Computed values

crystal & symmetry & system & theory & remark & work function [eV] \\
\hline
YAu2In & - & (11-20)-oriented film, approximately 9 Å thick, indexed in the ordered unit cell, with Cu on the outermost Au sites & HSE06 & doubtful: this k-mesh is coarse for a metal & 3.73 \\
(0 0 1)-oriented PtAg8 surface & I4/mmm, no. 139 & d_slab = 4.0 Å & r2SCAN & doubtful & 4.57 \\
SrMg2InGe & I4mm & (100) surface, 4.5 Å film & HSE06 & - & 3.06 \\
PtPd3Ag2 & - & (001) film, about 8 Å thick (on the ordered crystal's own axes), with Au for the outermost Ag & HSE06 & - & 5.24 \\
La2ZnIrO6 & P21/c & (010) surface, 8.6 Å film & vdW-DF-C09 & - & 4.39 \\
TiNiGe2 & P4/nmm & (100) surface, 11.0 Å film & r2SCAN & - & 4.49 \\
(0 1 0)-oriented AgCu9 surface & C2/m, no. 12 & d_slab = 7.2 Å & r2SCAN & - & 4.51 \\
Sr5Mg & P-62m & (10-10) surface, 12.1 Å film & PBEsol & - & 2.57 \\
HfNb2MoC4 & C2/m & (010) surface, 7.9 Å film & optPBE-vdW & - & 4.03 \\
(1 0 0)-oriented HfNi2Cu surface & I4/mmm, no. 139 & d_slab = 7.5 Å & PBEsol & - & 4.26 \\
YNi2Ga & R-3m & (10-10) surface, 11.8 Å film & HSE06 & - & 3.57 \\
(0 1 0)-oriented Y6RuRh5 surface & Cmmm, no. 65 & d_slab = 7.2 Å & r2SCAN+SOC & - & 3.79 \\
(1 0 0)-oriented MgPt2Al surface & I4/mmm, no. 139 & d_slab = 8.2 Å & HSE06 & - & 4.48 \\
La5Ag4Cu & P4/mmm & (101) surface, 7.2 Å film & vdW-DF-cx & - & 2.41 \\
AgF2 & I4/mcm & (101) surface, 11.1 Å film & r2SCAN+rVV10 & doubtful: the cells may differ in a second way, such as a distortion that only some of them made, so their differences needn't come from the stated change & 6.78 \\
(0 0 1)-oriented Ti3SiC surface & Pnma, no. 62 & d_slab = 11.8 Å & N12 & - & 3.66 \\
TaMo & - & (001)-oriented film, ≈11-Å-thick layer, film plane {110} in the underlying cubic frame, outermost Ta exchanged for W & LDA & - & 4.87 \\
(1 1 0)-oriented Nb2V2C3 surface & C2/m, no. 12 & d_slab = 8.7 Å & vdW-DF2 & - & 3.84 \\
(1 0 0)-oriented TaRuRhGa surface & I-4m2, no. 119 & d_slab = 6.2 Å & r2SCAN & - & 4.56 \\
(0 1 0)-oriented ScSbTe surface & Pnma, no. 62 & d_slab = 8.1 Å & optPBE-vdW & - & 4.81 \\
(0 0 1)-oriented MnAsSe surface & P21/c, no. 14 & d_slab = 5.3 Å & PBEsol & - & 4.69 \\
(1 0 0)-oriented Cu5Zn2Al surface & I4/mmm, no. 139 & d_slab = 3.7 Å & HSE06 & doubtful & 4.21 \\
CoNiCu4 & Cm & (010) surface, 7.4 Å film & HSE06 & doubtful & 4.25 \\
(1 0 0)-oriented TaPt5 surface & C2/m, no. 12 & d_slab = 12.6 Å & r2SCAN+SOC & - & 5.20 \\